Formula & System & Theory & Remark & Result \\
\hline
clean AlN(10-10) & band of the N-H stretch of NH bonded to three Al (one mode per cell) at the reacting site after the step N2H4(g) → N2H3* + H* (at two bonded surface atoms (bare Al and bare N)), 1.2 nm² cell & PBEsol & the product may have lower forms & mean bond length ⟨r⟩ of the stretching bonds 1.032 angstrom \\
amorphous SiO$_2$ surface with 4.1 OH groups per nm² & band of the Hf-N stretch of N bonded to two C and Hf (mixed with the skeletal bend at N bonded to two C and Hf; the lower in wavenumber of 2 such; one mode per cell) at the reacting site before the step O-H* + O-Hf(C5H5)(NMe2)2* → (O)2Hf(C5H5)(NMe2)* + HNMe2 (earlier: HfCp(NMe2)3 binds at O-H and loses NMe2 as HNMe2), supercell cross-section 1.5 nm² & r2SCAN+rVV10 & one small patch, and a learned potential made the glass & mean bond length ⟨r⟩ of the stretching bonds 2.083 angstrom; Cartesian force constant of the bonded pair projected onto the bond axis 13.3 eV/Å²; assigned motion's contribution to the vibrational band 40 % \\
β-Si$_3$N$_4$(0001) covered with NH$_2$ (6.0 nm⁻²) and NH (6.0 nm⁻²) & band of the symmetric C-H stretch of CH3 bonded to Si (2 modes per cell) at the reacting site after the step N-H* + SiMe3(NMe2) → N-SiMe2(NMe2)* + CH4, supercell cross-section 1.5 nm² & r2SCAN+rVV10 & the product may have lower forms & mean bond length ⟨r⟩ of the stretching bonds 1.095 angstrom; Cartesian force constant of the bonded pair projected onto the bond axis 29.8 eV/Å² \\
clean Co(0001) & band of the symmetric C-H stretch of CH2 bonded to C and S (one mode per cell) at the reacting site after the step EtSH → SEt* + H* (EtSH dissociates at a bond to H), supercell cross-section 0.8 nm² & rev-vdW-DF2 & the product may have lower forms & mean bond length ⟨r⟩ of the stretching bonds 1.101 angstrom \\
($\bar{1}$11) facet of monoclinic ZrO$_2$ hydroxylated to 4.5 bridging OH sites per nm² & band of the antisymmetric C-H stretch of CH3 bonded to Si (6 modes per cell) at the reacting site after the step O-H* + SiMe3(NMe2) → O-SiMe3* + HNMe2, supercell cross-section 1.3 nm² & r2SCAN+rVV10 & the product may have lower forms & mean bond length ⟨r⟩ of the stretching bonds 1.095 angstrom; Cartesian force constant of the bonded pair projected onto the bond axis 29.9 eV/Å² \\
clean Ru(0001) & band of the C-C stretch of CH bonded to two C and Ru (mixed with the bend of CH bonded to two C and Ru; the highest in wavenumber of 4 such; 2 modes per cell) at the reacting site after the step aniline → NHPh* + H* (aniline dissociates at a bond to H), supercell cross-section 1.0 nm² & r2SCAN+rVV10 & the product may have lower forms & mean bond length ⟨r⟩ of the stretching bonds 1.440 angstrom; Cartesian force constant of the bonded pair projected onto the bond axis 25.3 eV/Å²; assigned motion's contribution to the vibrational band 49 % \\
(2×1) reconstruction of clean Si(001) & band of the symmetric Si-H stretch of SiH3 bonded to Ge (one mode per cell) at the reacting site after the step SiH4(g) → SiH3* + H* (at neighbouring atoms of two dimers in one row (bare Si and bare Ge)), supercell cross-section 2.4 nm² & rev-vdW-DF2 & the product may have lower forms & mean bond length ⟨r⟩ of the stretching bonds 1.495 angstrom \\
GaN(0001), with three F for every four top Ga atoms & band of the Ga-F stretch of F bonded to Ga (3 modes per cell), 1.0 nm² cell & r2SCAN+rVV10 & the slab has an unscreened polarization field & mean bond length ⟨r⟩ of the stretching bonds 1.776 angstrom; Cartesian force constant of the bonded pair projected onto the bond axis 20.9 eV/Å² \\